{"compound": "(110) surface of molybdenum carrying 5.4 Cl per nm² on the terrace", "system": "etch step *MoO2 + *Cl → MoO2Cl(g) (the Mo is an adatom, and takes Cl from the terrace), 1.12 nm² surface cell", "method": "r2SCAN+rVV10", "Bader charge of the reacting Cl atom at the transition state [e]": -0.63}